Within PBE, Ga5AlP6 (Pm) is found to have a volume of 20.9 Å³ per atom.
Within PBEsol, a neutral Pt-on-Pd antisite in Fe6PtPd (P4/mmm) (32-atom cell) is found to have a density of states within about 0.4 eV of the Fermi level of 1.157 states/eV per atom, a spin polarisation near the Fermi level of -36.05 %, a net spin moment of the cell of 65.42 μB and a largest spin moment on one atom of 2.653 μB.
Within r2SCAN, a substitutional gold impurity at the nickel site in CoNi₂Al₃ (#164) (25% Au doping) is found to have a density of states within about 0.4 eV of the Fermi level of 0.536 states/eV per atom.
Within PBEsol, BPS₂O₂ (#5) is found to have a hole mass (harmonic mean over directions) of 0.893 m_e, a shear modulus (Hill average) of 43.01 GPa, a Young's modulus (Hill average) of 100.2 GPa, a highest zone-centre vibration of the computed cell of 927.9 cm⁻¹, a Poisson's ratio (Hill average) of 0.164 and a longitudinal speed of sound in a polycrystal of 6.470 km/s.
The (110) surface of LaSb2 (Cmce) (6.7 Å film) was studied in PET-OMAD-S (machine-learned potential), where its surface energy equals 0.62 J/m².
Within PBEsol, Ta2Nb4C3 (C2/m) is found to have a lattice constant a of 11.25 Å, a lattice constant b of 3.107 Å and a lattice constant c of 7.292 Å.
Within r2SCAN+D3(BJ), a sheet of WMoS₄ (#8) (2 ML) (remark: doubtful) is found to have an ionization energy of 5.58 eV.
MnFePtNi(112̄0) surface (#160) (thickness t = 5.3 Å) was studied in PBEsol (remark: not the ground state), where its density of states within about 0.2 eV of the Fermi level equals 1.198 states/eV per atom, its spin polarisation near the Fermi level equals -20.94 % and its largest spin moment on one atom equals 3.822 μB.